Calculated properties

We ran MACE-MPA-0+D3(BJ) (machine-learned potential) on a Se(O) center (site 5 of 6) in monoclinic SrNb2O6 in P2_1/c, no. 14 (1 in 24) and found that its substitution energy E_sub is 4.65 eV. We ran MACE-MPA-0 (machine-learned potential) on a Sb(Bi) center in monoclinic Ag2SnBiTe4 in P2/m, no. 10 (1 in 4) and found that its substitution energy E_sub is 0.27 eV.